When tetragonal In₂AsN (#123) is calculated with DFT-LDA (remark: doubtful: it includes the strain energy of another functional's geometry), the energy of mixing from InN and InAs in the Fm-3m structure is 447.0 meV/atom.